Crystal; Space group; System; Method; ε_∞ (scissor-corrected to the HSE06 gap); Static dielectric constant with the band gap corrected to the HSE06 value
BaSn2Te3; #164; carriers: both; PBEsol, with the gap widened to HSE06's; 14.6; 105.5